## InAl4Sb5 [Imm2]
r2SCAN+rVV10 results
magnetization M: 0.00 μB per atom

## Pb2SnF6 [Pnma]
DFT-HSE06 results
calculated smallest valence-to-conduction band separation at the same k-point: 4.63 eV
calculated E_gap with SO coupling: 4.23 eV

## rhombohedral sodium lanthanum oxide (NaLaO2) [R-3m, rhombohedral]
DFT-HSE06 results
calculated band gap: 5.46 eV

## clinopyroxene NaInGe2O6
DFT-r2SCAN results
remark: without LO-TO splitting
top zone-centre optical mode: 888 cm^-1

## tetragonal Li2TlYO4 [I-4m2, tetragonal]
DFT-r2SCAN results
ρ: 6.42 g cm⁻³
energy above the convex hull of competing phases: 42 meV per atom
cohesion energy: 4.77 eV atom⁻¹

## tetragonal CaCu2Al2 [I4/mmm, tetragonal]
DFT-PBEsol results
magnetization M: 0.00 μB per atom

## Li3AgAl4Te8 [P-4]
DFT-HSE06 results
calculated band gap: 2.99 eV

## demicheleite-(Cl) (bismuth sulfochloride) [Pnma, orthorhombic]
DFT-HSE06 results
calculated band gap: 2.55 eV
experiment: band gap 1.89 eV (SbSI type)